| Formula | Space group | Case | Theory | Remark | Result |
|---|---|---|---|---|---|
| 4H-carborundum | - | complex formed by antisite silicon on the carbon sublattice and fluorine at the carbon position, 4H polytype, charge 0, C1 symmetry, atom: the defect's F, with 1 Si as neighbours | HSE06 at r²SCAN's lattice | - | largest wavenumber from the one-atom partial Hessian (rest of the lattice frozen) 603 cm-1 |
| monoclinic gallia | - | complex formed by zinc at the gallium position and sulfur at the oxygen position, charge +3, at a 6-fold site of Ga and a 4-fold site of O, C1 but nearly Cs symmetry, atom: the defect's S, with 2 O, 1 Zn and 1 Ga as neighbours | DFT (r2SCAN) | - | largest wavenumber from the one-atom partial Hessian (rest of the lattice frozen) 571 cm-1; ν̃_E (intermediate-stiffness axis, all other atoms fixed) 543 cm-1; ν̃_E (softest axis, all other atoms fixed) 396 cm-1 |
| wurtzite beryllia | - | complex formed by fluorine at the oxygen position and boron at the beryllium position, charge -1, C1 symmetry, atom: the defect's B, with 2 O and 2 Be as neighbours | HSE06 at r²SCAN's lattice | - | largest wavenumber from the one-atom partial Hessian (rest of the lattice frozen) 884 cm-1 |
| hexagonal boron nitride | - | complex formed by antisite nitrogen on the boron sublattice and magnesium at the boron position, at the measured lattice, charge 0, C1 symmetry, atom: the defect's N, with 3 N as neighbours | hybrid DFT (HSE06) | - | largest wavenumber from the one-atom partial Hessian (rest of the lattice frozen) 1142 cm-1 |
| w-aluminium nitride | - | complex formed by a nitrogen interstitial and a nitrogen interstitial, charge +2, Cs symmetry, atom: one of the defect's two N, with 2 N and 1 Al as neighbours | DFT (r2SCAN) | - | largest wavenumber from the one-atom partial Hessian (rest of the lattice frozen) 1186 cm-1; ν̃_E (intermediate-stiffness axis, all other atoms fixed) 1036 cm-1; ν̃_E (softest axis, all other atoms fixed) 441 cm-1 |
| diamond-cubic germanium | - | complex formed by a silicon substitutional and an indium substitutional, at the measured lattice, charge -1, C3v symmetry, atom: the defect's Si, with 3 Ge and 1 In as neighbours | DFT (r2SCAN) | - | largest wavenumber from the one-atom partial Hessian (rest of the lattice frozen) 353 cm-1; ν̃_E (intermediate-stiffness axis, all other atoms fixed) 352 cm-1; ν̃_E (softest axis, all other atoms fixed) 352 cm-1 |
| HfZrO4 | Pc | S on O's site, polar orthorhombic phase, Hf and Zr in alternate (001) planes, charge 0, at a 3-fold site of O, C1 symmetry, atom: the defect's S, with 2 Hf, 2 Zr and 5 O as neighbours | RPBE at r²SCAN's lattice | - | largest wavenumber from the one-atom partial Hessian (rest of the lattice frozen) 500 cm-1 |
| cubic scandium(III) oxide | #206 | complex formed by nitrogen at the oxygen position and nitrogen at the oxygen position, charge +2, C2 symmetry, atom: the other of the defect's two N, with 1 N and 3 Sc as neighbours | DFT (r2SCAN) | - | largest wavenumber from the one-atom partial Hessian (rest of the lattice frozen) 1047 cm-1; ν̃_E (intermediate-stiffness axis, all other atoms fixed) 438 cm-1; ν̃_E (softest axis, all other atoms fixed) 270 cm-1 |
| corundum (aluminium oxide) | - | complex formed by zirconium at the aluminum position and silicon at the aluminum position, charge 0, C3 symmetry, atom: the defect's Si, with 3 O as neighbours | PBEsol at r²SCAN's lattice | - | largest wavenumber from the one-atom partial Hessian (rest of the lattice frozen) 522 cm-1 |
| diamond (carbon) | - | complex formed by an oxygen substitutional and a germanium substitutional, charge -1, C1 symmetry, atom: the defect's O, with 1 C and 1 Ge as neighbours | DFT (r2SCAN) | - | largest wavenumber from the one-atom partial Hessian (rest of the lattice frozen) 1109 cm-1; ν̃_E (intermediate-stiffness axis, all other atoms fixed) 707 cm-1; ν̃_E (softest axis, all other atoms fixed) 433 cm-1 |
| wurtzite ZnO | P63mc | Ag on Zn's site next to interstitial Li, charge +1, Cs symmetry, atom: the defect's Li, with 3 O, 5 Zn and 1 Ag as neighbours | DFT (r2SCAN) | - | largest wavenumber from the one-atom partial Hessian (rest of the lattice frozen) 634 cm-1; ν̃_E (intermediate-stiffness axis, all other atoms fixed) 454 cm-1; ν̃_E (softest axis, all other atoms fixed) 362 cm-1 |
| elemental silicon-I | - | complex formed by a selenium substitutional and a sulfur substitutional, charge 0, C3v symmetry, atom: the defect's S, with 3 Si as neighbours | PBEsol at r²SCAN's lattice | - | largest wavenumber from the one-atom partial Hessian (rest of the 64-site supercell frozen, one k-point) 281 cm-1 |
| hafnium orthosilicate | #141 | complex formed by aluminum at the silicon position and aluminum at the silicon position, charge 0, C1 symmetry, atom: the defect's Al, with 4 O as neighbours | DFT (r2SCAN) | - | largest wavenumber from the one-atom partial Hessian (rest of the lattice frozen) 699 cm-1; ν̃_E (intermediate-stiffness axis, all other atoms fixed) 546 cm-1; ν̃_E (softest axis, all other atoms fixed) 411 cm-1 |
| zinc-blende gallium(III) arsenide | #216 | complex formed by sulfur at the arsenic position and antisite gallium on the arsenic sublattice, charge 0, Cs symmetry, atom: the defect's S, with 4 Ga as neighbours | DFT (r2SCAN) | a nearby empty level may soften the modes too much | largest wavenumber from the one-atom partial Hessian (rest of the lattice frozen) 254 cm-1; ν̃_E (intermediate-stiffness axis, all other atoms fixed) 238 cm-1; ν̃_E (softest axis, all other atoms fixed) 221 cm-1; largest wavenumber from the one-atom partial Hessian (rest of the 64-site supercell frozen, one k-point) 252 cm-1 |